SevenNet-0 (machine-learned potential) gives the neutral B interstitial (B_i) in Ba3Ti2InO9 (P-3m1) (30-atom cell, chemical potentials of the pure elements) a defect formation energy of -4.03 eV. DFT-PBEsol gives a neutral Cu vacancy (VCu) in Co2CuAl2 (I4/mmm) (25-atom cell, chemical potentials of the pure elements) a defect formation energy of 0.46 eV. SevenNet-l3i5 (machine-learned potential) gives a neutral As vacancy (site 6 of 6) in InGaAl4As6 (Cm) (36-atom cell, from the pure elements) a defect formation energy of 2.28 eV. DFT-PBEsol predicts that neutral Ge on the Fe site (GeFe) (site 4 of 6) in MnFe14Ge (Cmmm) (32-atom cell, chemical potentials of the pure elements) has a defect formation energy of -0.58 eV. DFT-PBEsol gives a neutral O vacancy (site 2 of 3) in Lu2Ge2O7 (C2/m) (33-atom cell, from the pure elements) a defect formation energy of 4.18 eV. SG4 gives neutral Zn on the Te site (ZnTe) (next to 2 Cd and 2 Mg) in Mg2CdZnTe4 (Pmm2) (32-atom cell, chemical potentials of the pure elements) a defect formation energy of 3.31 eV. optB88-vdW predicts that a neutral Pd vacancy (VPd) (next to 4 Pd and 8 Pt) in IrPt4Pd3 (C2/m) (32-atom cell, chemical potentials of the pure elements) (remark: doubtful: it includes the strain energy of another functional's geometry) has a defect formation energy of 0.99 eV. PET-OMat-S (machine-learned potential) predicts that a neutral Si vacancy (VSi) in USiSe (I4/mmm) (30-atom cell, chemical potentials of the pure elements) has a defect formation energy of 1.58 eV. DFT (LDA) gives a neutral Al vacancy (VAl) (6-fold site) in Y3PdAl5 (P31m) (27-atom cell, chemical potentials of the pure elements) (remark: doubtful: it includes the strain energy of another functional's geometry) a defect formation energy of 2.59 eV. DFT-PBEsol gives a neutral O vacancy (VO) (next to 2 Cr and 1 Mn) in MnCr2TeO8 (Cmmm) (24-atom cell, chemical potentials of the pure elements) (remark: not the ground state) a defect formation energy of 3.83 eV. r2SCAN+rVV10 gives neutral As on the Rh site (AsRh) in ZrRhAs (P31m) (27-atom cell, chemical potentials of the pure elements) (remark: doubtful: it includes the strain energy of another functional's geometry) a defect formation energy of 2.30 eV. r2SCAN+D3(BJ)-ATM predicts that a neutral O interstitial in ScPd6Sb (P4/mmm) (32-atom cell, from the pure elements) has a defect formation energy of 0.13 eV. PET-OMat-S (machine-learned potential) predicts that a neutral Au vacancy (VAu) in BaAuIn2Ge (I4mm) (25-atom cell, chemical potentials of the pure elements) has a defect formation energy of 1.34 eV. DFT-r2SCAN gives a neutral Ti vacancy in SrTi2Nb2O6 (P4/mmm) (44-atom cell, from the pure elements) a defect formation energy of 4.88 eV. WC predicts that a neutral Ga vacancy (next to 1 Ga and 3 P) in Ga3P2As (C2/m) (36-atom cell, from the pure elements) (remark: doubtful: it includes the strain energy of another functional's geometry) has a defect formation energy of 2.91 eV. optB88-vdW predicts that a neutral Ag vacancy (VAg) in AgSn2TeSe3 (R-3m) (28-atom cell, chemical potentials of the pure elements) (remark: doubtful: it includes the strain energy of another functional's geometry) has a defect formation energy of -0.62 eV.